| Formula | Space group | Functional | Result |
|---|---|---|---|
| Ca2RhIrO6 | C2/m, No. 12 | r2SCAN | D(EF) with spin-orbit interaction 0.28 per eV per atom; SOC-corrected cohesive energy 5.21 eV/atom |
| Ni4SnSe8 | F-43m, No. 216 | r2SCAN | D(EF) with spin-orbit interaction 0.48 per eV per atom |
| Au6InSb | P4/mmm, No. 123 | r2SCAN | D(EF) with spin-orbit interaction 0.36 per eV per atom |
| UNiSb2 | P4/nmm, No. 129 | r2SCAN | D(EF) with spin-orbit interaction 0.71 per eV per atom |
| CsTi3Bi5 | P6/mmm, No. 191 | r2SCAN+rVV10 | D(EF) with spin-orbit interaction 0.60 per eV per atom |
| Ta5NbRu4 | C2/m, No. 12 | r2SCAN | D(EF) with spin-orbit interaction 0.71 per eV per atom; SOC-corrected cohesive energy 7.18 eV/atom |
| Ta6NiAu | Pm-3 | r2SCAN | D(EF) with spin-orbit interaction 1.40 per eV per atom |
| Ca3AuIn2 | P4/mmm, No. 123 | r2SCAN | D(EF) with spin-orbit interaction 0.50 per eV per atom |
| Y4UAs5 | I4/m | r2SCAN | D(EF) with spin-orbit interaction 0.39 per eV per atom |
| PtCrO4 | I41md, No. 109 | r2SCAN | D(EF) with spin-orbit interaction 0.32 per eV per atom; SOC-corrected cohesive energy 4.76 eV/atom |
| CaBi(AsO4)2 | I-4, No. 82 | r2SCAN | D(EF) with spin-orbit interaction 0.44 per eV per atom |
| Y6AlSb2 | P-62m | r2SCAN+rVV10 | D(EF) with spin-orbit interaction 0.70 per eV per atom |
| WRh5Ir4 | P1, No. 1 | r2SCAN | D(EF) with spin-orbit interaction 0.96 per eV per atom; SOC-corrected cohesive energy 6.07 eV/atom |
| CrNiPdPt | I-4m2 | r2SCAN | D(EF) with spin-orbit interaction 0.90 per eV per atom |
| HoWC2 | Pnma, No. 62 | r2SCAN | D(EF) with spin-orbit interaction 0.28 per eV per atom |
| Y2TiPt3Al4 | P-4m2, No. 115 | r2SCAN | D(EF) with spin-orbit interaction 0.67 per eV per atom; SOC-corrected cohesive energy 5.26 eV/atom |
| Pd8SiSb2 | C2/m, No. 12 | r2SCAN | D(EF) with spin-orbit interaction 0.29 per eV per atom |
| Sc4BiAs2 | Cmcm, No. 63 | r2SCAN | D(EF) with spin-orbit interaction 0.60 per eV per atom |
| TiNiPtGa | F-43m, No. 216 | r2SCAN | D(EF) with spin-orbit interaction 0.77 per eV per atom |
| Au2Ga | Cmc21, No. 36 | r2SCAN | D(EF) with spin-orbit interaction 0.17 per eV per atom |
| TiVW | P3m1, No. 156 | r2SCAN | D(EF) with spin-orbit interaction 0.90 per eV per atom; SOC-corrected cohesive energy 5.63 eV/atom |
| Ti2TaS6 | C2/m | r2SCAN+rVV10 | D(EF) with spin-orbit interaction 0.36 per eV per atom; SOC-corrected cohesive energy 5.41 eV/atom |
| Ti8PdAu3 | P4/mmm, No. 123 | r2SCAN | D(EF) with spin-orbit interaction 0.53 per eV per atom |
| Y2CBi | P63/mmc, No. 194 | r2SCAN | D(EF) with spin-orbit interaction 0.29 per eV per atom |